| compound | symmetry | system | method | remark | E_rel (q = +1, from the q = 0 geometry) [eV] | HR factor, q = +1, starting at the q = 0 geometry |
|---|---|---|---|---|---|---|
| monoclinic HfO2 | P21/c | strontium–hydrogen complex (Sr(Hf)–H(i)), total magnetization (μB): 0 for q = +1, 1 for q = 0 | HISS | one charge is never the lowest (negative U); from an extrapolated curve; such values missed their lab check | 3.07 | 68 |